When tetragonal TiFe4Al8 (No. 139) is calculated with DFT-r2SCAN, the mean Bader basin volume (Ti) is 12.3 Å³, the mean Bader basin volume (Fe) is 22.3 Å³ and the mean Bader basin volume (Al) is 9.8 Å³.
We ran DFT-r2SCAN on tetragonal Nb2Ni9Zn (No. 123) and found that its mean Bader basin volume (Nb) is 12.1 Å³, its mean Bader basin volume (Ni) is 11.7 Å³ and its mean Bader basin volume (Zn) is 10.8 Å³.
When triclinic Sr6Bi2O11 (No. 1) is calculated with DFT-r2SCAN, the mean Bader basin volume (Sr) is 17.3 Å³, the mean Bader basin volume (Bi) is 13.9 Å³ and the mean Bader basin volume (O) is 16.2 Å³.
When monoclinic MgHf2Ti3N6 (No. 12) is calculated with DFT-r2SCAN, the mean Bader basin volume (Mg) is 4.5 Å³, the mean Bader basin volume (Hf) is 10.4 Å³, the mean Bader basin volume (Ti) is 8.0 Å³ and the mean Bader basin volume (N) is 12.4 Å³.
We ran DFT-r2SCAN on orthorhombic Fe6NiGe6 (No. 71) and found that its mean Bader basin volume (Fe) is 11.1 Å³, its mean Bader basin volume (Ni) is 13.1 Å³ and its mean Bader basin volume (Ge) is 15.8 Å³.
We ran DFT-r2SCAN on Ba2Pd6SbTe (C2/m) and found that its mean Bader basin volume (Ba) is 27.4 Å³, its mean Bader basin volume (Pd) is 22.2 Å³, its mean Bader basin volume (Sb) is 24.9 Å³ and its mean Bader basin volume (Te) is 27.5 Å³.
We ran r²SCAN+rVV10 on orthorhombic ordered InI0.25Br0.75 (No. 65) and found that its mean Bader basin volume (In) is 31.6 Å³, its mean Bader basin volume (I) is 48.1 Å³ and its mean Bader basin volume (Br) is 39.2 Å³.
When orthorhombic CaPu2F11 (No. 72) is calculated with r²SCAN+U, the mean Bader basin volume (Ca) is 11.7 Å³, the mean Bader basin volume (Pu) is 15.1 Å³ and the mean Bader basin volume (F) is 15.6 Å³.
We ran DFT-r2SCAN on ScZrCuGa (F-43m) and found that its mean Bader basin volume (Sc) is 11.6 Å³, its mean Bader basin volume (Zr) is 16.8 Å³, its mean Bader basin volume (Cu) is 19.8 Å³ and its mean Bader basin volume (Ga) is 23.7 Å³.
When rhombohedral germanium monotelluride is calculated with r²SCAN+rVV10, the mean Bader basin volume (Ge) is 21.0 Å³ and the mean Bader basin volume (Te) is 33.3 Å³.
We ran DFT-r2SCAN on CoHC5O4 (C2/m) and found that its mean Bader basin volume (Co) is 9.4 Å³, its mean Bader basin volume (H) is 5.8 Å³, its mean Bader basin volume (C) is 7.7 Å³ and its mean Bader basin volume (O) is 13.5 Å³.
When La2Cu(SeO3)4 (P21/c) is calculated with r²SCAN+U, the mean Bader basin volume (La) is 17.6 Å³, the mean Bader basin volume (Cu) is 13.7 Å³, the mean Bader basin volume (Se) is 17.8 Å³ and the mean Bader basin volume (O) is 14.5 Å³.
When rhombohedral K3Bi3MnSe8 (No. 166) is calculated with r²SCAN+rVV10, the mean Bader basin volume (K) is 22.0 Å³, the mean Bader basin volume (Bi) is 24.2 Å³, the mean Bader basin volume (Mn) is 11.0 Å³ and the mean Bader basin volume (Se) is 35.8 Å³.
We ran r²SCAN+rVV10 on monoclinic C4H6O4 (No. 14) and found that its mean Bader basin volume (C) is 6.4 Å³, its mean Bader basin volume (H) is 4.2 Å³ and its mean Bader basin volume (O) is 15.5 Å³.
When ErNiC2 (Amm2) is calculated with DFT-r2SCAN, the mean Bader basin volume (Er) is 13.7 Å³, the mean Bader basin volume (Ni) is 12.1 Å³ and the mean Bader basin volume (C) is 10.6 Å³.
We ran r²SCAN+rVV10 on orthorhombic Sc4SbTe3 (No. 65) and found that its mean Bader basin volume (Sc) is 12.5 Å³, its mean Bader basin volume (Sb) is 37.9 Å³ and its mean Bader basin volume (Te) is 38.0 Å³.
We ran r²SCAN+rVV10 on Ba3PAt2 (C2/m) and found that its mean Bader basin volume (Ba) is 31.2 Å³, its mean Bader basin volume (P) is 44.9 Å³ and its mean Bader basin volume (At) is 56.7 Å³.
We ran DFT-r2SCAN on ZrVMo (Imma) and found that its mean Bader basin volume (Zr) is 15.5 Å³, its mean Bader basin volume (V) is 14.6 Å³ and its mean Bader basin volume (Mo) is 22.0 Å³.
We ran DFT-r2SCAN on Ni2CuSn (Fm-3m) and found that its mean Bader basin volume (Ni) is 12.2 Å³, its mean Bader basin volume (Cu) is 11.7 Å³ and its mean Bader basin volume (Sn) is 15.8 Å³.
When monoclinic BiCuSe3 (No. 12) is calculated with r²SCAN+rVV10, the mean Bader basin volume (Bi) is 27.8 Å³, the mean Bader basin volume (Cu) is 13.3 Å³ and the mean Bader basin volume (Se) is 30.2 Å³.
When orthorhombic manganese selenite (No. 62) is calculated with r²SCAN+U, the mean Bader basin volume (Mn) is 10.3 Å³, the mean Bader basin volume (Se) is 12.6 Å³ and the mean Bader basin volume (O) is 13.1 Å³.
We ran r²SCAN+U on monoclinic SrCoNpO5 (No. 15) and found that its mean Bader basin volume (Sr) is 18.0 Å³, its mean Bader basin volume (Co) is 11.8 Å³, its mean Bader basin volume (Np) is 14.0 Å³ and its mean Bader basin volume (O) is 15.6 Å³.
When Ba3Mg2In (Cmmm) is calculated with DFT-r2SCAN, the mean Bader basin volume (Ba) is 34.7 Å³, the mean Bader basin volume (Mg) is 44.3 Å³ and the mean Bader basin volume (In) is 51.3 Å³.
We ran DFT-r2SCAN on monoclinic Ca8Ag2Al (No. 12) and found that its mean Bader basin volume (Ca) is 20.8 Å³, its mean Bader basin volume (Ag) is 62.3 Å³ and its mean Bader basin volume (Al) is 72.5 Å³.